DFT results

r²SCAN predicts that Li₂EuGeS₄ (space group I4̄2m) has a mean Bader effective charge QB of Li of 0.89 e, a mean Bader effective charge QB of Eu of 1.54 e, a mean Bader effective charge QB of Ge of 1.44 e and a mean Bader effective charge QB of S of -1.19 e. r²SCAN predicts that Ti3GaC (space group P4/mbm) has a mean Bader effective charge QB of Ti of 1.32 e, a mean Bader effective charge QB of Ga of -1.65 e and a mean Bader effective charge QB of C of -2.32 e. r²SCAN+rVV10 predicts that Tl₃MnAl₂Te₆ (space group C2/m) has a mean Bader effective charge QB of Tl of 0.43 e, a mean Bader effective charge QB of Mn of 0.98 e, a mean Bader effective charge QB of Al of 1.90 e and a mean Bader effective charge QB of Te of -1.01 e. r²SCAN gives Mg2Cu3Au4 (space group C2/m) a mean Bader effective charge QB of Mg of 1.63 e, a mean Bader effective charge QB of Cu of 0.05 e and a mean Bader effective charge QB of Au of -0.85 e. r²SCAN+U gives CuZnW₂O₈ (space group P1) a mean Bader effective charge QB of Cu of 1.35 e, a mean Bader effective charge QB of Zn of 1.45 e, a mean Bader effective charge QB of W of 3.17 e and a mean Bader effective charge QB of O of -1.14 e. r²SCAN+rVV10 gives Sc₅Bi₄Te (space group I4/m) a mean Bader effective charge QB of Sc of 1.55 e, a mean Bader effective charge QB of Bi of -1.58 e and a mean Bader effective charge QB of Te of -1.41 e. r²SCAN+rVV10 gives Y6RuTe2 (space group P-62m) a mean Bader effective charge QB of Y of 1.19 e, a mean Bader effective charge QB of Ru of -3.44 e and a mean Bader effective charge QB of Te of -1.85 e. r²SCAN predicts that RhPdSn6 (space group C2/m) has a mean Bader effective charge QB of Rh of -0.85 e, a mean Bader effective charge QB of Pd of -0.75 e and a mean Bader effective charge QB of Sn of 0.27 e. r²SCAN predicts that Ag₁₂Zn₃In (space group P4/mmm) has a mean Bader effective charge QB of Ag of -0.12 e, a mean Bader effective charge QB of Zn of 0.33 e and a mean Bader effective charge QB of In of 0.44 e. r²SCAN predicts that Mg₂Pd₆B (space group Fm3̄m) has a mean Bader effective charge QB of Mg of 1.62 e, a mean Bader effective charge QB of Pd of -0.60 e and a mean Bader effective charge QB of B of 0.34 e. r²SCAN predicts that YbHg₃ (space group P6₃/mmc) has a mean Bader effective charge QB of Yb of 1.45 e and a mean Bader effective charge QB of Hg of -0.48 e. r²SCAN+rVV10 predicts that C8H11ClN4S (space group P-1) has a mean Bader effective charge QB of C of 0.57 e, a mean Bader effective charge QB of H of 0.07 e, a mean Bader effective charge QB of N of -1.30 e, a mean Bader effective charge QB of S of 0.13 e and a mean Bader effective charge QB of Cl of -0.27 e. r²SCAN gives HfZr₃Au₂ (space group P4mm) a mean Bader effective charge QB of Au of -1.53 e. r²SCAN gives Ti₂NiGe₂ (space group C2/m) a mean Bader effective charge QB of Ti of 1.34 e, a mean Bader effective charge QB of Ni of -0.75 e and a mean Bader effective charge QB of Ge of -0.96 e. r²SCAN+U gives CaNiCrO(PO₄)₂ (space group Pnma) a mean Bader effective charge QB of Ca of 1.68 e, a mean Bader effective charge QB of Ni of 1.42 e, a mean Bader effective charge QB of Cr of 2.11 e, a mean Bader effective charge QB of P of 3.89 e and a mean Bader effective charge QB of O of -1.44 e. r²SCAN+rVV10 gives Sr₂Pt₂Sb (space group Immm) a mean Bader effective charge QB of Sr of 1.38 e, a mean Bader effective charge QB of Pt of -1.15 e and a mean Bader effective charge QB of Sb of -0.44 e.